Mg3Cd2HgTe6 (Cm) (+3% uniaxial strain along [100], other dimensions held) was studied in M06-SX, where its calculated smallest direct gap equals 1.808 eV.